1. CuAu-I ordered In₀.₅Ga₀.₅As [P4̄m2], pair made of a vacancy on the Ga sublattice and a substitutional Si impurity at the In site, In and Ga in alternate (001) planes (the real alloy is mostly random), charge -2, atom: As with 1 Si at 2.36 Å, 1 Ga at 2.49 Å and 1 In at 2.63 Å, 2.4 Å from the defect: HSE06 ΔSCF on r2SCAN geometries (remark: such values missed their lab check; one k-point can split like atoms by about 0.3 eV) As 3d core-level shift relative to the perfect crystal -0.59 eV
2. zinc-blende gallium(III) arsenide [F4̄3m], pair made of a substitutional Si impurity at the Ga site and a substitutional Be impurity at the Ga site, charge 0, atom: As with 1 Be at 2.34 Å, 1 Si at 2.39 Å and 2 Ga at 2.48 Å, 2.3 Å from the defect: r2SCAN ΔSCF (remark: such values missed their lab check; one k-point can split like atoms by about 0.3 eV) As 3d core-level shift relative to the perfect crystal 0.16 eV, initial-state contribution to the As 3d core-level shift relative to the perfect crystal 0.12 eV, final-state relaxation contribution to the As 3d BE shift from the perfect-lattice value 0.04 eV
3. Al₂O₃ on arsenic-terminated (001) In₀.₅Ga₀.₅As, As atom (bonded to 1 H at 1.53 Å, 2 Ga at 2.49 to 2.50 Å and 1 In at 2.66 Å; bonded to the added H; 9.7 Å into the In0.5Ga0.5As from the other interface) at interstitial H (charge +1; 9.0 Å into the In0.5Ga0.5As from the interface) in a stack: HSE06 ΔSCF (remark: atoms' shifts narrowly missed their lab check; one small model of the interface; the alloy is an ordered stand-in) As 3d core-level shift relative to the mean binding energy inside defect-free In₀.₅Ga₀.₅As 0.89 eV
4. cubic boron arsenide [F4̄3m], pair made of a substitutional C impurity at the As site and an As-on-B antisite, charge -1, atom: As with 1 C at 2.16 Å and 3 As at 2.45 to 2.47 Å, part of the defect: HSE06 ΔSCF on r2SCAN geometries (remark: such values missed their lab check; one k-point can split like atoms by about 0.3 eV) As 3d core-level shift relative to the perfect crystal -0.67 eV
5. wurtzite gallium(III) nitride, pair made of a substitutional B impurity at the Ga site and a substitutional As impurity at the N site, charge +2, atom: As with 1 N at 2.10 Å, 1 B at 2.16 Å and 3 Ga at 2.30 to 2.49 Å, part of the defect: HSE06 ΔSCF on r2SCAN geometries (remark: such values missed their lab check) As 3d BE shift referenced to the arsenic-on-gallium defect with charge +2 -2.95 eV
6. C (carbon) [Fd3̄m], pair made of substitutional Mg and substitutional As, charge +1, atom: As with 6 C at 1.86 to 2.32 Å and 1 Mg at 2.21 Å, part of the defect: r2SCAN ΔSCF (remark: such values missed their lab check; one k-point can split like atoms by about 0.3 eV) As 3d BE shift referenced to the arsenic-on-carbon defect with charge +1 -0.89 eV, initial-state contribution to the As 3d core-level shift relative to substitutional As on the C site in charge state +1 -0.43 eV, final-state screening term in ΔE_B(As 3d) relative to As_C(q = +1) -0.46 eV